Computed values

r2SCAN shifted to the HSE06 gap run on Ba2CsIO6 in R-3 finished: onset of direct absorption at 1 per μm = 5.11 eV, computed onset above band gap = 0.61 eV, onset of direct absorption at 10 per μm = 5.95 eV, direct absorption at 589 nm = 0.00 per μm, efficiency of an ideal solar cell 0.5 μm thick by direct absorption = 0.0 %
r2SCAN shifted to the HSE06 gap run on Zn3(PO4)2·H2O in P2_1/c finished: onset of direct absorption at 1 per μm = 6.63 eV, computed onset above band gap = 1.07 eV, onset of direct absorption at 10 per μm = 7.35 eV, direct absorption at 589 nm = 0.00 per μm, efficiency of an ideal solar cell 0.5 μm thick by direct absorption = 0.0 %
r2SCAN+rVV10 shifted to the HSE06 gap run on SrThS3 in Pnma finished: onset of direct absorption at 1 per μm = 3.15 eV, computed onset above band gap = 0.31 eV, onset of direct absorption at 10 per μm = 3.58 eV, direct absorption at 589 nm = 0.00 per μm, efficiency of an ideal solar cell 0.5 μm thick by direct absorption = 3.0 %
r2SCAN shifted to the HSE06 gap run on ReLi2F6 in P4_2/mnm finished: onset of direct absorption at 1 per μm = 4.31 eV, computed onset above band gap = 0.28 eV, onset of direct absorption at 10 per μm = 8.10 eV, direct absorption at 589 nm = 0.00 per μm, efficiency of an ideal solar cell 0.5 μm thick by direct absorption = 0.0 %
r2SCAN shifted to the HSE06 gap run on SrZrAs2O8 in P-3m1 finished: onset of direct absorption at 1 per μm = 6.17 eV, computed onset above band gap = 0.82 eV, onset of direct absorption at 10 per μm = 6.60 eV, direct absorption at 589 nm = 0.00 per μm, efficiency of an ideal solar cell 0.5 μm thick by direct absorption = 0.0 %
r2SCAN+U shifted to the HSE06 gap run on Fe2Ba2CsF11 in I4/mmm finished: onset of direct absorption at 1 per μm = 5.23 eV, computed onset above band gap = 0.08 eV, onset of direct absorption at 10 per μm = 6.27 eV, direct absorption at 589 nm = 0.00 per μm, efficiency of an ideal solar cell 0.5 μm thick by direct absorption = 0.0 %
r2SCAN+rVV10 shifted to the HSE06 gap run on AlCaCl5 in C2/c finished: onset of direct absorption at 1 per μm = 6.58 eV, computed onset above band gap = 0.15 eV, onset of direct absorption at 10 per μm = 7.17 eV, direct absorption at 589 nm = 0.00 per μm, efficiency of an ideal solar cell 0.5 μm thick by direct absorption = 0.0 %
r2SCAN+rVV10 shifted to the HSE06 gap run on C9H12N4O4S in P-1 finished: onset of direct absorption at 1 per μm = 3.99 eV, computed onset above band gap = 0.08 eV, onset of direct absorption at 10 per μm = 4.17 eV, direct absorption at 589 nm = 0.00 per μm, efficiency of an ideal solar cell 0.5 μm thick by direct absorption = 0.0 %
r2SCAN shifted to the HSE06 gap run on Li4MgGe2S7 in Cc finished: onset of direct absorption at 1 per μm = 4.01 eV, computed onset above band gap = 0.17 eV, onset of direct absorption at 10 per μm = 4.32 eV, direct absorption at 589 nm = 0.00 per μm, efficiency of an ideal solar cell 0.5 μm thick by direct absorption = 0.0 %
r2SCAN shifted to the HSE06 gap run on Ta3YO9 in P2_1/m finished: onset of direct absorption at 1 per μm = 5.09 eV, computed onset above band gap = 0.16 eV, onset of direct absorption at 10 per μm = 5.25 eV, direct absorption at 589 nm = 0.00 per μm, efficiency of an ideal solar cell 0.5 μm thick by direct absorption = 0.0 %
r2SCAN+rVV10 shifted to the HSE06 gap run on ZrZnCs2S4 in Fddd finished: onset of direct absorption at 1 per μm = 4.34 eV, computed onset above band gap = 0.27 eV, onset of direct absorption at 10 per μm = 4.44 eV, direct absorption at 589 nm = 0.00 per μm, efficiency of an ideal solar cell 0.5 μm thick by direct absorption = 0.0 %
r2SCAN+U shifted to the HSE06 gap run on CrCuF5 in C2/m finished: onset of direct absorption at 1 per μm = 4.48 eV, computed onset above band gap = 0.22 eV, onset of direct absorption at 10 per μm = 4.60 eV, direct absorption at 589 nm = 0.00 per μm, efficiency of an ideal solar cell 0.5 μm thick by direct absorption = 0.0 %
r2SCAN+rVV10 shifted to the HSE06 gap run on C16H20MnN6O8 in P-1 finished: onset of direct absorption at 1 per μm = 3.78 eV, computed onset above band gap = 0.97 eV, onset of direct absorption at 10 per μm = 4.14 eV, direct absorption at 589 nm = 0.00 per μm, efficiency of an ideal solar cell 0.5 μm thick by direct absorption = 0.9 %
r2SCAN+rVV10 shifted to the HSE06 gap run on AcLaTl2S4 in P2/m finished: onset of direct absorption at 1 per μm = 3.33 eV, computed onset above band gap = 0.67 eV, onset of direct absorption at 10 per μm = 3.90 eV, direct absorption at 589 nm = 0.00 per μm, efficiency of an ideal solar cell 0.5 μm thick by direct absorption = 2.0 %
r2SCAN+U shifted to the HSE06 gap run on Mn2PrO5 in Pbam (remark: 4f levels left out) finished: onset of direct absorption at 1 per μm = 3.35 eV, computed onset above band gap = 0.23 eV, onset of direct absorption at 10 per μm = 3.72 eV, direct absorption at 589 nm = 0.00 per μm, efficiency of an ideal solar cell 0.5 μm thick by direct absorption = 2.2 %
r2SCAN shifted to the HSE06 gap run on CaPtF6 (calcium hexafluoroplatinate) in R-3 finished: onset of direct absorption at 1 per μm = 5.04 eV, computed onset above band gap = 0.08 eV, onset of direct absorption at 10 per μm = 7.45 eV, direct absorption at 589 nm = 0.00 per μm, efficiency of an ideal solar cell 0.5 μm thick by direct absorption = 0.0 %
r2SCAN+U shifted to the HSE06 gap run on Cs3CoF5 in I4/mcm finished: onset of direct absorption at 1 per μm = 5.34 eV, computed onset above band gap = 0.19 eV, onset of direct absorption at 10 per μm = 8.07 eV, direct absorption at 589 nm = 0.00 per μm, efficiency of an ideal solar cell 0.5 μm thick by direct absorption = 0.0 %
r2SCAN+rVV10 shifted to the HSE06 gap run on C18H10Cl2N2 in P21/c finished: onset of direct absorption at 1 per μm = 2.91 eV, computed onset above band gap = 0.06 eV, onset of direct absorption at 10 per μm = 2.95 eV, direct absorption at 589 nm = 0.00 per μm, efficiency of an ideal solar cell 0.5 μm thick by direct absorption = 5.5 %
r2SCAN+U shifted to the HSE06 gap run on CdNiRhF6 in P-31c finished: onset of direct absorption at 1 per μm = 2.92 eV, computed onset above band gap = 0.19 eV, onset of direct absorption at 10 per μm = 4.64 eV, direct absorption at 589 nm = 0.00 per μm, efficiency of an ideal solar cell 0.5 μm thick by direct absorption = 3.5 %
r2SCAN shifted to the HSE06 gap run on ScAsO4 (scandium arsenate) in Cmcm finished: onset of direct absorption at 1 per μm = 6.11 eV, computed onset above band gap = 1.11 eV, onset of direct absorption at 10 per μm = 6.68 eV, direct absorption at 589 nm = 0.00 per μm, efficiency of an ideal solar cell 0.5 μm thick by direct absorption = 0.0 %
r2SCAN+rVV10 shifted to the HSE06 gap run on C18H13Cl2NO2 in P-1 finished: onset of direct absorption at 1 per μm = 3.67 eV, computed onset above band gap = 0.07 eV, onset of direct absorption at 10 per μm = 3.77 eV, direct absorption at 589 nm = 0.00 per μm, efficiency of an ideal solar cell 0.5 μm thick by direct absorption = 0.6 %
r2SCAN+rVV10 shifted to the HSE06 gap run on C14H8AgN3O3 in P-1 finished: onset of direct absorption at 1 per μm = 2.89 eV, computed onset above band gap = 0.05 eV, onset of direct absorption at 10 per μm = 3.36 eV, direct absorption at 589 nm = 0.00 per μm, efficiency of an ideal solar cell 0.5 μm thick by direct absorption = 5.5 %
r2SCAN shifted to the HSE06 gap run on PbGe(BO3)2 in R-3 finished: onset of direct absorption at 1 per μm = 6.04 eV, computed onset above band gap = 0.59 eV, onset of direct absorption at 10 per μm = 6.04 eV, direct absorption at 589 nm = 0.00 per μm, efficiency of an ideal solar cell 0.5 μm thick by direct absorption = 0.0 %
r2SCAN shifted to the HSE06 gap run on MgF2 in I41/amd finished: onset of direct absorption at 1 per μm = 9.79 eV, computed onset above band gap = 0.33 eV, onset of direct absorption at 10 per μm = 10.12 eV, direct absorption at 589 nm = 0.00 per μm, efficiency of an ideal solar cell 0.5 μm thick by direct absorption = 0.0 %